First-principles data

| Crystal | System | Method | Remark | Formation energy (against H2O(g), CH4(g) and H2(g)) [eV] | Change in adsorption energy from the clean surface (positive if weaker) [eV] |
|---|---|---|---|---|---|
| HCOO on Ru(0001) with 9.8 preadsorbed CO per nm² | 1.02 nm² cell | rev-vdW-DF2 | this method missed its lab check on clean surfaces | 0.85 | 0.18 |